Calculated properties

## Ra₂Nb₄O₇ in I4/mmm
r2SCAN results
γ (most stable face and termination): 0.46 J/m^2

## Na₂Hf₉N₁₂ in C2/m
r2SCAN results
γ (most stable face and termination): 0.59 J/m^2

## Sr4Zr3N5 in R-3m
r2SCAN results
γ (most stable face and termination): 0.69 J/m^2
WF of the most easily formed facet in its most stable termination: 3.72 eV

## La₄AlN₃ in I4mm
r2SCAN results
γ (most stable face and termination): 0.74 J/m^2

## Zr₅Si₃N in P6₃/mcm
r2SCAN results
γ (most stable face and termination): 1.84 J/m^2
WF of the most easily formed facet in its most stable termination: 3.55 eV

## Ca₃ZnO in Pm3̄m
r2SCAN results
γ (most stable face and termination): 0.68 J/m^2
WF of the most easily formed facet in its most stable termination: 2.75 eV

## Ac₃N₂ in R3̄m
r2SCAN+rVV10 results
γ (most stable face and termination): 0.64 J/m^2
WF of the most easily formed facet in its most stable termination: 3.52 eV

## BaPaN₂ in Fd3̄m
r2SCAN+rVV10 results
γ (most stable face and termination): 0.87 J/m^2

## Rb₃Lu₂Sc₇Te₁₂ in C2/m
PBEsol results
γ (most stable face and termination): 0.31 J/m^2
WF of the most easily formed facet in its most stable termination: 1.06 eV

## Y₂HfN₃ in P6₃/mmc
r2SCAN results
γ (most stable face and termination): 1.51 J/m^2
WF of the most easily formed facet in its most stable termination: 2.88 eV

## Y₇ZnS₅ in Cmcm
r2SCAN results
γ (most stable face and termination): 0.84 J/m^2
WF of the most easily formed facet in its most stable termination: 2.77 eV

## Ba₁₀Sr₆La₄Cu₅O₁₀N₁₀ in Immm
PBEsol results
γ (most stable face and termination): 0.22 J/m^2